Simulation summary

DFT-PBEsol run on ReVZr2Ge2 [No. 115] finished: electronic density of states near the Fermi level (within about 0.2 eV) = 0.758 states/eV per atom
AM05 run on Au4Cu5Ta [No. 12] finished: electronic density of states near the Fermi level (within about 0.2 eV) = 0.307 states/eV per atom
SCAN run on Co3Ta [No. 194] finished: electronic density of states near the Fermi level (within about 0.2 eV) = 0.754 states/eV per atom
DFT-PBEsol run on Ni2Co2Fe3Mn [No. 38], P = 15 GPa finished: electronic density of states near the Fermi level (within about 0.2 eV) = 1.131 states/eV per atom, near-EF spin polarization = 20.51 %, highest spin magnetic moment among all atomic sites = 2.113 Bohr magnetons
HSE12s+SOC run on Al4Ni2PtIr [No. 107], +3% [110] uniaxial strain, lateral dimensions fixed finished: electronic density of states near the Fermi level (within about 0.2 eV) = 0.286 states/eV per atom
DFT-PBEsol run on V2MgB6 [No. 191] finished: electronic density of states near the Fermi level (within about 0.2 eV) = 0.257 states/eV per atom
DFT-PBEsol run on Cr2Ti2HfN5 [No. 166] (remark: not the ground state) finished: electronic density of states near the Fermi level (within about 0.2 eV) = 0.369 states/eV per atom, highest spin magnetic moment among all atomic sites = 1.869 Bohr magnetons
DFT-r2SCAN run on In2BSbAs2 [No. 44], +0.5% uniaxial strain parallel to [100] finished: electronic density of states near the Fermi level (within about 0.2 eV) = 0.106 states/eV per atom, strain-induced change in total energy = 0.112 meV per atom, axial stress under uniaxial loading (tensile positive) = 0.390 GPa